Formula	Symmetry	Case	Functional	Remark	Result
SmAuGe	Cmc21, no. 36	-3% biaxial (0001) strain at constant perpendicular cell length	PBEsol	-	average distance from each atom to its closest neighbor 2.679 Å; shortest Au–neighbor distance in the first coordination shell 2.509 Å; longest Au bond length in the first coordination shell 2.512 Å
full-Heusler Co2FeGe	-	-	LDA	-	average DOS within approximately ±0.2 eV of the Fermi level 1.423 states/eV per atom; average Fermi velocity 1.893 10⁵ m/s; DOS spin polarization near E_F -71.47 %; Hill shear modulus 40.67 GPa; modulus of elasticity (Hill average) 115.2 GPa; C11 233.4 GPa
BaBiO3	Pm-3m, no. 221	at 16 gigapascals	LDA	-	reflectivity at 589 nm 0.930 %; refractive index at a wavelength of 589 nm 1.196; imaginary refractive index (589 nm) 0.081; refractive index at a wavelength of 193 nm 2.347; imaginary refractive index (193 nm) 0.977
Hf2Pt3Cu3	Pmmm, no. 47	at 1.5 gigapascals	PBEsol	-	calculated E_gap 0.0 eV
ZrCdMg2	P4/mmm, no. 123	-	HSE06	without LO-TO splitting	top zone-centre optical mode 272 cm^-1
ordered Mg0.4Hg0.2Zn0.4Te	I-4m2, no. 119	-	PET-MAD-S 1.6 (machine-learned potential)	-	min. optical phonon freq. at Γ (imag. as negative) 27.97 cm^-1
Zr2FeCoNi2GaAl	Pmm2, no. 25	-	PBEsol	-	magnetic moment per atom 0.1 μ_B/atom
Rb2TeO2F4	I4/m, no. 87	-	SevenNet-0 (machine-learned potential)	-	min. optical phonon freq. at Γ (imag. as negative) 51.72 cm^-1
MgAgAlSe3	Cm, no. 8	-1% strain applied along the [010] axis	MS0	-	calculated E_gap 1.4 eV
NaLiLuSbS4	P2/m, no. 10	-	PBEsol	-	reciprocal of the direction-averaged inverse hole effective mass 0.337 mₑ
LiICl2	P63/mmc, no. 194	-	HSE06	-	calculated E_gap 2.1 eV
YCrPt6	P4/mmm, no. 123	-	PET-OMat-S (machine-learned potential)	-	formation enthalpy -0.6 eV atom⁻¹
ordered SnCd3Se3Te0.5S0.5	Imm2, no. 44	-	r²SCAN	-	formation enthalpy -0.5 eV atom⁻¹
ZrMnPt2	Pmmm, no. 47	(001) biaxial strain, ε = -0.5%	PBEsol	not the ground state	magnetic moment per atom 0.0 μ_B/atom
LaFCl2	P63/mmc, no. 194	(0001) biaxial strain, ε = -1.6%	vdW-DF-C09	-	calculated E_gap 4.1 eV
MnFeNi2	Pmmm, no. 47	+1.5% strain applied along the [001] axis	MEAM (force field)	not the ground state	elastic strain energy 1.465 meV per atom; uniaxial stress σ (positive in tension) 2.626 GPa
NbZrInAl	P4mm, no. 99	-	r²SCAN	-	formation enthalpy -0.3 eV atom⁻¹
BaNiIrSi2	I-4m2, no. 119	-	LDA	doubtful: it includes the strain energy of another functional's geometry	formation enthalpy -0.6 eV atom⁻¹
ordered PtSe1.2Te0.8	P-3m1, no. 164	-	HSE06	doubtful: it includes the strain energy of another functional's geometry	formation enthalpy -0.4 eV atom⁻¹
Sn3PtS2Se6	P2/m, no. 10	-	rev-vdW-DF2	-	calculated smallest valence-to-conduction band gap at the same k-point 0.457 eV
YCu4Al2	I4/mmm	-3.6% biaxial strain in the (001) plane	PET-MAD-S 1.6 (machine-learned potential)	-	elastic strain energy 36.40 meV per atom; avg. in-plane stress (+ = tension) -11.80 GPa
SrAuO2	C2/m, no. 12	-	HSE06	doubtful: the k-points may have missed a band edge, or a crossing of bands	calculated E_gap 3.1 eV
Sn2NiF6	P-3, no. 147	(0001)-layered antiferromagnetic order	HSE06	-	calculated E_gap 4.8 eV
Pd2GeS6	C2/m, no. 12	-	rev-vdW-DF2	-	formation enthalpy -0.4 eV atom⁻¹
Mg3La3CoPd2	P-62m, no. 189	-	HSE06	doubtful: it includes the strain energy of another functional's geometry	formation enthalpy -0.4 eV atom⁻¹
HfCoGe	Pnma, no. 62	+0.5% strain applied along the [010] axis	r²SCAN	-	cell length a 6.439 Å; lattice constant b 3.907 Å; length of lattice vector c 7.110 Å; mass density 11.51 g/cm³; average distance from each atom to its closest neighbor 2.491 Å; shortest Hf–neighbor distance in the first coordination shell 2.718 Å
Au2GaAl2	Cmc21	-	r²SCAN	-	formation enthalpy -0.2 eV atom⁻¹
Fe2Ni3Cu	P4/mmm	-1.5% biaxial strain in the (110) plane	PBEsol+DMFT	-	calculated E_gap 0.0 eV
Nb3C	Cmcm, no. 63	-	r²SCAN	-	volume per atom 14 Å^3/atom
Sc4ZrFe5	P4/mmm, no. 123	-	r²SCAN	doubtful: the cell's symmetry or starting geometry may have kept it from a lower structure	cell length a 3.228 Å; length of lattice vector c 16.36 Å; mass density 5.362 g/cm³; average distance from each atom to its closest neighbor 2.791 Å; shortest Sc–neighbor distance in the first coordination shell 2.788 Å; longest Sc bond length in the first coordination shell 2.850 Å
In5B3As5Sb3	R3m, no. 160	-	PET-OMAD-S (machine-learned potential)	-	min. optical phonon freq. at Γ (imag. as negative) 16.46 cm^-1
Pd5CuCd4	P4/mmm, no. 123	+4.5% strain applied along the [110] axis	r²SCAN	-	mean transverse normal strain -1.584 %